OH-terminated amorphous SiO<sub>2</sub> (4.1 OH nm⁻²), C atom (in a molecule with no bond to the surface; bonded to 3 H and Si; one of 3 alike) of intact adsorbed SiMe3(NMe2), surface coverage 0.69 nm⁻²; PBEsol ΔSCF on r2SCAN+rVV10 geometries (remark: not checked against measurements; one small patch, and a learned potential made the glass; the surface is metastable, as it has a lower form); shift in carbon 1s binding energy from its value for C bonded to 3 H and one Si in N,N-dimethyltrimethylsilylamine vapour: -0.33 eV
bare, unpassivated (0001) surface of the α polymorph of Al<sub>2</sub>O<sub>3</sub>, C atom (in C5HF6O2; bonded to H and 2 C) of reacted hexafluoroacetylacetone (enol) (split into C5HF6O2 (on Al) and H (on O)), surface coverage 0.73 nm⁻²; PBEsol ΔSCF on r2SCAN+rVV10 geometries (remark: not checked against measurements; other products may be lower; less sure, as electrons probably drifted into a level that the hole pulls down); C 1s CLS (ref. C bonded to H and 2 C in Hhfac gas): -0.96 eV
pristine Ru(0001), C atom (bonded to 3 H and C; C-C 1.52 Å; one of 2 alike) of intact adsorbed AlEt3, surface coverage 0.99 nm⁻²; RPBE ΔSCF on r2SCAN+rVV10 geometries (remark: not checked against measurements; partly dissociated, with a bond stretched by over 18%); core-level C 1s binding-energy shift (relative to C bonded to 3 H and C in gaseous AlEt3, after adding the adsorbate-free surface's work function): -1.09 eV
4H-SiC (space group P63mc), C on Si's site next to interstitial H, 4H polytype, charge +1, on the Si site with 4 C at 1.88 to 1.89 Å, atom: C with 1 H at 1.09 Å and 3 Si at 1.85 to 1.86 Å, 1.1 Å from the defect; HSE06 ΔSCF on r2SCAN geometries (remark: such values missed their lab check; it made C-H's shift too negative); C 1s BE shift referenced to the same crystallographic site in the pristine host: 0.15 eV; C 1s binding energy minus its site-averaged value in the defect-free lattice: 0.12 eV
pristine Ir(111), C atom (bonded to H and 2 C, and to Ir of the surface; C-C 1.49 to 1.51 Å, C-surface Ir 2.08 Å; one of 2 alike) of intact adsorbed CoCp2, surface coverage 0.98 nm⁻²; RPBE ΔSCF on r2SCAN+rVV10 geometries (remark: not checked against measurements; partly dissociated, with a bond stretched by over 18%); C 1s binding energy shift relative to C bonded to 4 H in gas-phase CH<sub>4</sub>, with the work function of the adsorbate-free surface added: -1.75 eV
(111)-oriented CoSi<sub>2</sub> with a bare surface ending in the atomic planes Si, Co, Si, C atom (bonded to O and 2 C, and to Co of the surface) of intact adsorbed hexafluoroacetylacetone (enol), surface coverage 0.91 nm⁻²; PBEsol ΔSCF on r2SCAN+rVV10 geometries (remark: not checked against measurements); core-level C 1s binding-energy shift (relative to C bonded to O and 2 C in gaseous Hhfac, 1.23, 1.43 and 1.54 Å from its heavy neighbours, after adding the adsorbate-free surface's work function): -3.26 eV
clean RuAl(110) slab, C atom (in C2H6Si; bonded to 3 H and Si; one of 2 alike) of reacted SiMe3Cl (split into C2H6Si (on Ru), CH3 (on Ru) and Cl (on Al and Ru)), surface coverage 1.00 nm⁻²; RPBE ΔSCF on r2SCAN+rVV10 geometries (remark: not checked against measurements; other products may be lower); C 1s core-level shift relative to C bonded to 3 H and Si in gas-phase SiMe3Cl (adsorbate-free surface's work function added): -1.99 eV
pristine p(2×2)-reconstructed Si(100) with buckled dimers, C atom (bonded to 2 H, O and C; C-O 1.50 Å, C-C 1.50 Å) of intact adsorbed Si(OEt)4, surface coverage 0.85 nm⁻²; r2SCAN ΔSCF on r2SCAN+rVV10 geometries (remark: not checked against measurements; at best metastable, as a reacted form is lower; less sure, as electrons probably drifted into a level that the hole pulls down); core-level C 1s binding-energy shift (relative to C bonded to 2 H, O and C in gaseous Si(OEt)4): 0.01 eV; final-state (screening) part of the C 1s shift (relative to C bonded to 2 H, O and C in gaseous Si(OEt)4): -1.98 eV
(0001) face of beta-Si<sub>3</sub>N<sub>4</sub> bearing 6.0 NH<sub>2</sub> and 6.0 NH species per square nanometre, C atom (bonded to 3 H and Al; one of 3 alike) of intact adsorbed AlMe3, surface coverage 0.67 nm⁻²; HSE06 ΔSCF on r2SCAN+rVV10 geometries (remark: not checked against measurements); C 1s photoelectron binding-energy shift ΔE<sub>b</sub>, taking C bonded to 3 H and Al in gaseous (CH3)3Al as zero: -2.55 eV
hydroxylated monoclinic HfO2(-111), with 2.3 terminal OH and 2.3 bridging OH per nm², C atom (in C4H11HfN2; bonded to 3 H and N; one of 3 alike) of the adsorbed product of the step O-Hf(NMe2)3* → O-Hf(NMe2)(NMeCH2)* + HNMe2 (earlier: Hf(NMe2)4 binds at O-H and loses NMe2 as HNMe2), coverage 0.76 per nm²; r2SCAN ΔSCF on r2SCAN+rVV10 geometries (remark: not checked against measurements; the product may have lower forms); ΔE<sub>B</sub>(C 1s) vs. C bonded to 3 H and 1 N in Hf(NMe2)4(g): -0.42 eV; carbon 1s chemical shift (initial-state part, relative to carbon bonded to 3 H and N in TDMAH vapour): 0.68 eV; final-state contribution to the C 1s binding energy shift relative to C bonded to 3 H and N in gas-phase Hf(NMe2)4: -1.10 eV
bare monoclinic ZrO2(-111), C atom (bonded to O and 2 C) of intact adsorbed hexafluoroacetylacetone (enol), coverage 0.75 per nm²; HSE06 ΔSCF on r2SCAN+rVV10 geometries (remark: not checked against measurements; at best metastable, as a reacted form is lower); C 1s binding energy shift relative to C bonded to O and 2 C in gas-phase Hhfac (heavy-atom neighbors at 1.23, 1.43 and 1.54 Å): -2.67 eV
pristine W(110), C atom (in C8H23N4Zr; bonded to 3 H and N; one of 7 alike) of reacted Zr(NMe2)4 (split into C8H23N4Zr (on W) and H (on W)), surface coverage 0.88 nm⁻²; RPBE ΔSCF on r2SCAN+rVV10 geometries (remark: not checked against measurements; other products may be lower); C 1s BE shift (adsorbate-free surface WF added, ref. C bonded to 3 H and N in TDMAZ gas): -0.63 eV